Computed values

rhombohedral ordered Mg<sub>0.2</sub>Zn<sub>0.8</sub>S (R3m, No. 160) by PBE+D3 → calculated smallest direct gap 2.584 eV
orthorhombic PdCoB<sub>2</sub> (Pmn2<sub>1</sub>, No. 31) by GGA-PBEsol → density 8.676 g/cm³, mean distance to the nearest neighbour 1.976 Å, lattice constant a 3.023 Å, lattice constant b 5.958 Å, lattice constant c 3.974 Å, mean distance from the Pd site to its 7 nearest neighbours 2.386 Å